First-principles data

When 1,2-ethanedithiol adsorbed on a-HfO$_{2}$ with a surface OH coverage of 6.7 per nm² (surface cell area 1.19 nm²) is calculated with transition-state theory on ωB97M-V//r²SCAN+rVV10 (remark: not checked against measurements; one patch of a glass that a learned potential made), the Arrhenius parameter E$_{a}$ of molecular desorption at 250 °C is 1.09 eV, the log10(k$_{des}$/s⁻¹) for molecular desorption at 150 °C is 4.2, the log10(k$_{des}$/s⁻¹) for molecular desorption at 250 °C is 6.8, the log10(k$_{des}$/s⁻¹) for molecular desorption at 350 °C is 8.4 and the log10(k$_{des}$/s⁻¹) for molecular desorption at 450 °C is 9.6.
When (1-ethyl-1,4-cyclohexadiene)(ethylbenzene)ruthenium adsorbed on a full inhibitor layer of bis(dimethylamino)dimethylsilane (bound by SiMe2(NMe2)2 + H* → SiC4H12N* + C2H7N; 2.1 per nm²), less one molecule per cell, on amorphous SiO2 with 4.1 OH per nm² (1.45 nm² cell) is calculated with transition-state theory on HSE06-D3(BJ)//r²SCAN+rVV10 (remark: not checked against measurements; one patch of a glass that a learned potential made; the reference layer relaxed to a lower form; the slab has a lower form; with estimated vibrations), the Arrhenius parameter E$_{a}$ of molecular desorption at 250 °C is 1.02 eV, the log10(k$_{des}$/s⁻¹) for molecular desorption at 150 °C is 6.9, the log10(k$_{des}$/s⁻¹) for molecular desorption at 250 °C is 9.2 and the log10(k$_{des}$/s⁻¹) for molecular desorption at 350 °C is 10.8.